cubic Mg3CdSe4 [P-43m], Zn substituting for Cd, 1 in 8
functional: SevenNet-l3i5+D3(BJ) (machine-learned potential)
ΔE_sub: -0.17 eV

cubic Sc2IrAg [Fm-3m], neutral Ag vacancy, 32-atom cell
functional: r²SCAN
density of states within about 0.4 eV of the Fermi energy: 0.582 states/eV per atom

rhombohedral Zr2TiMoC4 [R3m]
functional: r²SCAN
density of states within about 0.4 eV of the Fermi energy: 0.259 states/eV per atom

cubic AgBC4N4 [P-43m], Al substituting for N, 1 in 16
functional: PBEsol
ΔE_sub: 4.38 eV